First-principles data

- monoclinic PbSnMgAs2 (space group Cm): HSE electronic DOS in a window of about ±0.4 eV centered on the Fermi energy 0.198 states/eV per atom, mixing enthalpy with respect to R-3m MgSn2As2 and R-3m MgPb2As2 3.335 meV atom⁻¹
- Cd3HgSn4S4 (space group Cm), +2% uniaxial strain along [001]: r²SCAN electronic DOS in a window of about ±0.4 eV centered on the Fermi energy 0.198 states/eV per atom
- orthorhombic Au2Ag2La (space group Immm): LDA electronic DOS in a window of about ±0.4 eV centered on the Fermi energy 0.422 states/eV per atom
- trigonal Mo3ZrSe2Te6 (space group P3m1): TPSS electronic DOS in a window of about ±0.4 eV centered on the Fermi energy 0.292 states/eV per atom